Calculated properties

At the HSE06 level, negative charge carriers (e⁻) in Er2O2(CN2) (P-3m1, No. 164) shows a 600 K Seebeck coefficient when doped to 1e+18 carriers per cubic centimeter of -544 μV/K, a 600 K Seebeck coefficient when doped to 1e+19 carriers per cubic centimeter of -348 μV/K, a 600 K Seebeck coefficient when doped to 1e+20 carriers per cubic centimeter of -166 μV/K and a 600 K Seebeck coefficient when doped to 1e+21 carriers per cubic centimeter of -51 μV/K.
At the r²SCAN + SOC level, negative charge carriers (e⁻) in La3Au3Bi4 (I-43d, No. 220) (remark: The undoped crystal's own electrons and holes change the coefficient by 10 μV/K or more up to 10¹⁹ per cm³ at 600 K and up to 10²⁰ at 900 K, and the second set's often at heavier doping and lower temperature too. Those values hang on the gap, and on giving electrons and holes the same relaxation time. r2SCAN usually makes a gap too narrow. HSE06 gives these bands a gap of 0.49 eV) shows a 600 K Seebeck coefficient when doped to 1e+18 carriers per cubic centimeter of -288 μV/K, a 600 K Seebeck coefficient when doped to 1e+19 carriers per cubic centimeter of -338 μV/K, a 600 K Seebeck coefficient when doped to 1e+20 carriers per cubic centimeter of -205 μV/K and a 600 K Seebeck coefficient when doped to 1e+21 carriers per cubic centimeter of -72 μV/K.
At the r²SCAN + SOC level, hole carriers in GaAlSb2 (R3m, No. 160) (remark: The undoped crystal's own electrons and holes change the coefficient by 10 μV/K or more up to 10¹⁸ per cm³ at 600 K and up to 10¹⁹ at 900 K, and the second set's often at heavier doping and lower temperature too. Those values hang on the gap, and on giving electrons and holes the same relaxation time. r2SCAN usually makes a gap too narrow. HSE06 gives these bands a gap of 0.81 eV) shows a 600 K Seebeck coefficient when doped to 1e+18 carriers per cubic centimeter of 495 μV/K, a 600 K Seebeck coefficient when doped to 1e+19 carriers per cubic centimeter of 314 μV/K, a 600 K Seebeck coefficient when doped to 1e+20 carriers per cubic centimeter of 143 μV/K and a 600 K Seebeck coefficient when doped to 1e+21 carriers per cubic centimeter of 53 μV/K.
According to HSE06 + SOC, electrons in Ba2BiScO6 (Fm-3m) has a 600 K Seebeck coefficient when doped to 1e+18 carriers per cubic centimeter of -618 μV/K, a 600 K Seebeck coefficient when doped to 1e+19 carriers per cubic centimeter of -421 μV/K, a 600 K Seebeck coefficient when doped to 1e+20 carriers per cubic centimeter of -229 μV/K and a 600 K Seebeck coefficient when doped to 1e+21 carriers per cubic centimeter of -78 μV/K.
According to r²SCAN + SOC, hole carriers in BaSr5O6 (C2/m, No. 12) has a 600 K Seebeck coefficient when doped to 1e+18 carriers per cubic centimeter of 785 μV/K, a 600 K Seebeck coefficient when doped to 1e+19 carriers per cubic centimeter of 587 μV/K, a 600 K Seebeck coefficient when doped to 1e+20 carriers per cubic centimeter of 389 μV/K and a 600 K Seebeck coefficient when doped to 1e+21 carriers per cubic centimeter of 195 μV/K.
According to r²SCAN + SOC, hole carriers in BaSb (P-62m, No. 189) (remark: The undoped crystal's own electrons and holes change the coefficient by 10 μV/K or more up to 10¹⁹ per cm³ at 600 K and up to 10²⁰ at 900 K, and the second set's often at heavier doping and lower temperature too. Those values, of which some even have their sign reversed, hang on the gap, and on giving electrons and holes the same relaxation time. r2SCAN usually makes a gap too narrow. HSE06 gives these bands a gap of 0.51 eV) has a 600 K Seebeck coefficient when doped to 1e+18 carriers per cubic centimeter of -189 μV/K, a 600 K Seebeck coefficient when doped to 1e+19 carriers per cubic centimeter of 196 μV/K, a 600 K Seebeck coefficient when doped to 1e+20 carriers per cubic centimeter of 154 μV/K and a 600 K Seebeck coefficient when doped to 1e+21 carriers per cubic centimeter of 50 μV/K.
At the r²SCAN + SOC level, hole carriers in ZnRe2O8 (P-3m1, No. 164) shows a 600 K Seebeck coefficient when doped to 1e+18 carriers per cubic centimeter of 833 μV/K, a 600 K Seebeck coefficient when doped to 1e+19 carriers per cubic centimeter of 634 μV/K, a 600 K Seebeck coefficient when doped to 1e+20 carriers per cubic centimeter of 436 μV/K and a 600 K Seebeck coefficient when doped to 1e+21 carriers per cubic centimeter of 240 μV/K.
At the r²SCAN + SOC level, hole carriers in Nd2O2(O2) (C2/m, No. 12) shows a 600 K Seebeck coefficient when doped to 1e+18 carriers per cubic centimeter of 797 μV/K, a 600 K Seebeck coefficient when doped to 1e+19 carriers per cubic centimeter of 599 μV/K, a 600 K Seebeck coefficient when doped to 1e+20 carriers per cubic centimeter of 402 μV/K and a 600 K Seebeck coefficient when doped to 1e+21 carriers per cubic centimeter of 215 μV/K.
According to HSE06 + SOC, negative charge carriers (e⁻) in AuSnAs (C2, No. 5) has a 600 K Seebeck coefficient when doped to 1e+18 carriers per cubic centimeter of -78 μV/K, a 600 K Seebeck coefficient when doped to 1e+19 carriers per cubic centimeter of -247 μV/K, a 600 K Seebeck coefficient when doped to 1e+20 carriers per cubic centimeter of -205 μV/K and a 600 K Seebeck coefficient when doped to 1e+21 carriers per cubic centimeter of -77 μV/K.
At the r²SCAN + SOC level, hole carriers in Zn4OS3 (P-43m, No. 215) shows a 600 K Seebeck coefficient when doped to 1e+18 carriers per cubic centimeter of 726 μV/K, a 600 K Seebeck coefficient when doped to 1e+19 carriers per cubic centimeter of 528 μV/K, a 600 K Seebeck coefficient when doped to 1e+20 carriers per cubic centimeter of 333 μV/K and a 600 K Seebeck coefficient when doped to 1e+21 carriers per cubic centimeter of 158 μV/K.
According to HSE06 + SOC, hole carriers in CoPS (Pbca, No. 61) has a 600 K Seebeck coefficient when doped to 1e+18 carriers per cubic centimeter of 605 μV/K, a 600 K Seebeck coefficient when doped to 1e+19 carriers per cubic centimeter of 407 μV/K, a 600 K Seebeck coefficient when doped to 1e+20 carriers per cubic centimeter of 216 μV/K and a 600 K Seebeck coefficient when doped to 1e+21 carriers per cubic centimeter of 78 μV/K.
According to r²SCAN + SOC, holes in Y3Ga5TiO14 (P321) has a 600 K Seebeck coefficient when doped to 1e+18 carriers per cubic centimeter of 750 μV/K, a 600 K Seebeck coefficient when doped to 1e+19 carriers per cubic centimeter of 552 μV/K, a 600 K Seebeck coefficient when doped to 1e+20 carriers per cubic centimeter of 354 μV/K and a 600 K Seebeck coefficient when doped to 1e+21 carriers per cubic centimeter of 165 μV/K.
At the r²SCAN + SOC level, electrons in Ba2InAsS5 (Cmc21) shows a 600 K Seebeck coefficient when doped to 1e+18 carriers per cubic centimeter of -645 μV/K, a 600 K Seebeck coefficient when doped to 1e+19 carriers per cubic centimeter of -446 μV/K, a 600 K Seebeck coefficient when doped to 1e+20 carriers per cubic centimeter of -250 μV/K and a 600 K Seebeck coefficient when doped to 1e+21 carriers per cubic centimeter of -60 μV/K.
According to HSE06 + SOC, electrons in BaTiSi3O9 (P-6c2) (remark: The electrons are so heavy that they may hop rather than move in bands, which the calculation assumes) has a 600 K Seebeck coefficient when doped to 1e+18 carriers per cubic centimeter of -858 μV/K, a 600 K Seebeck coefficient when doped to 1e+19 carriers per cubic centimeter of -660 μV/K, a 600 K Seebeck coefficient when doped to 1e+20 carriers per cubic centimeter of -461 μV/K and a 600 K Seebeck coefficient when doped to 1e+21 carriers per cubic centimeter of -261 μV/K.
According to r²SCAN + SOC, negative charge carriers (e⁻) in TiSnGeO6 (P-31c, No. 163) has a 600 K Seebeck coefficient when doped to 1e+18 carriers per cubic centimeter of -653 μV/K, a 600 K Seebeck coefficient when doped to 1e+19 carriers per cubic centimeter of -455 μV/K, a 600 K Seebeck coefficient when doped to 1e+20 carriers per cubic centimeter of -262 μV/K and a 600 K Seebeck coefficient when doped to 1e+21 carriers per cubic centimeter of -102 μV/K.
At the HSE06 + SOC level, holes in Ca3AsP (P21/c) shows a 600 K Seebeck coefficient when doped to 1e+18 carriers per cubic centimeter of 633 μV/K, a 600 K Seebeck coefficient when doped to 1e+19 carriers per cubic centimeter of 436 μV/K, a 600 K Seebeck coefficient when doped to 1e+20 carriers per cubic centimeter of 246 μV/K and a 600 K Seebeck coefficient when doped to 1e+21 carriers per cubic centimeter of 114 μV/K.
At the r²SCAN + SOC level, holes in AuIn5S8 (F-43m) (remark: The undoped crystal's own electrons and holes change the coefficient by 10 μV/K or more up to 10²⁰ per cm³ at 300 K, up to 10²⁰ at 600 K and up to 10²¹ at 900 K, and the second set's often at heavier doping and lower temperature too. Those values, of which some even have their sign reversed, hang on the gap, and on giving electrons and holes the same relaxation time. r2SCAN usually makes a gap too narrow. HSE06 gives these bands a gap of 0.56 eV) shows a 600 K Seebeck coefficient when doped to 1e+18 carriers per cubic centimeter of -81 μV/K, a 600 K Seebeck coefficient when doped to 1e+19 carriers per cubic centimeter of -68 μV/K, a 600 K Seebeck coefficient when doped to 1e+20 carriers per cubic centimeter of 134 μV/K and a 600 K Seebeck coefficient when doped to 1e+21 carriers per cubic centimeter of 183 μV/K.
At the r²SCAN + SOC level, holes in WTe2 (P-6m2) (remark: The undoped crystal's own electrons and holes change the coefficient by 10 μV/K or more up to 10¹⁹ per cm³ at 900 K, and the second set's often at heavier doping and lower temperature too. Those values hang on the gap, and on giving electrons and holes the same relaxation time. r2SCAN usually makes a gap too narrow) shows a 600 K Seebeck coefficient when doped to 1e+18 carriers per cubic centimeter of 554 μV/K, a 600 K Seebeck coefficient when doped to 1e+19 carriers per cubic centimeter of 364 μV/K, a 600 K Seebeck coefficient when doped to 1e+20 carriers per cubic centimeter of 183 μV/K and a 600 K Seebeck coefficient when doped to 1e+21 carriers per cubic centimeter of 64 μV/K.
According to HSE06 + SOC, hole carriers in YF3 (Cmcm, No. 63) has a 600 K Seebeck coefficient when doped to 1e+18 carriers per cubic centimeter of 860 μV/K, a 600 K Seebeck coefficient when doped to 1e+19 carriers per cubic centimeter of 662 μV/K, a 600 K Seebeck coefficient when doped to 1e+20 carriers per cubic centimeter of 464 μV/K and a 600 K Seebeck coefficient when doped to 1e+21 carriers per cubic centimeter of 272 μV/K.
At the HSE06 + SOC level, hole carriers in Ba2Bi2S5 (C2/m, No. 12) shows a 600 K Seebeck coefficient when doped to 1e+18 carriers per cubic centimeter of 628 μV/K, a 600 K Seebeck coefficient when doped to 1e+19 carriers per cubic centimeter of 432 μV/K, a 600 K Seebeck coefficient when doped to 1e+20 carriers per cubic centimeter of 248 μV/K and a 600 K Seebeck coefficient when doped to 1e+21 carriers per cubic centimeter of 119 μV/K.
At the r²SCAN + SOC level, electrons in Hf2TiO6 (P42/mnm) shows a 600 K Seebeck coefficient when doped to 1e+18 carriers per cubic centimeter of -854 μV/K, a 600 K Seebeck coefficient when doped to 1e+19 carriers per cubic centimeter of -655 μV/K, a 600 K Seebeck coefficient when doped to 1e+20 carriers per cubic centimeter of -457 μV/K and a 600 K Seebeck coefficient when doped to 1e+21 carriers per cubic centimeter of -257 μV/K.
At the HSE06 + SOC level, hole carriers in AgAl3As2Te2 (P-4m2, No. 115) shows a 600 K Seebeck coefficient when doped to 1e+18 carriers per cubic centimeter of 713 μV/K, a 600 K Seebeck coefficient when doped to 1e+19 carriers per cubic centimeter of 514 μV/K, a 600 K Seebeck coefficient when doped to 1e+20 carriers per cubic centimeter of 317 μV/K and a 600 K Seebeck coefficient when doped to 1e+21 carriers per cubic centimeter of 117 μV/K.
At the r²SCAN + SOC level, electrons in Ca2Pd3Ge (R-3m) (remark: The undoped crystal's own electrons and holes change the coefficient by 10 μV/K or more up to 10²¹ per cm³ at 300 K, up to 10²¹ at 600 K and up to 10²¹ at 900 K, and the second set's often at heavier doping and lower temperature too. Those values hang on the overlap, and on giving electrons and holes the same relaxation time) shows a 600 K Seebeck coefficient when doped to 1e+18 carriers per cubic centimeter of -13 μV/K, a 600 K Seebeck coefficient when doped to 1e+19 carriers per cubic centimeter of -13 μV/K, a 600 K Seebeck coefficient when doped to 1e+20 carriers per cubic centimeter of -14 μV/K and a 600 K Seebeck coefficient when doped to 1e+21 carriers per cubic centimeter of -15 μV/K.
According to HSE06 + SOC, holes in Ba6TeSe2S3 (C2/m) has a 600 K Seebeck coefficient when doped to 1e+18 carriers per cubic centimeter of 565 μV/K, a 600 K Seebeck coefficient when doped to 1e+19 carriers per cubic centimeter of 368 μV/K, a 600 K Seebeck coefficient when doped to 1e+20 carriers per cubic centimeter of 178 μV/K and a 600 K Seebeck coefficient when doped to 1e+21 carriers per cubic centimeter of 54 μV/K.